Calculated properties

At the HSE06 level, the (10-10) face of In3SbTe2 (IST) (#164) (7.5 Å film) (remark: doubtful: this k-mesh is coarse for a metal) shows an ionization energy of 4.43 eV.
According to HSE06, U2Ir2Tl (P4/mbm) has a DOS within ~0.4 eV of E_F of 0.609 states/eV per atom, an electron spin polarization in an energy window around E_F of 23.12 % and a largest on-site spin moment of 1.902 Bohr magnetons.
At the PBEsol level, Cd2OSe (#122) shows an average volume per atom of 21.4 Å^3/atom.
According to HSE06, the Ag3AlZn3 (0001) surface (#176) (8.9 Å film) has a computed band gap E_g of 0.00 eV.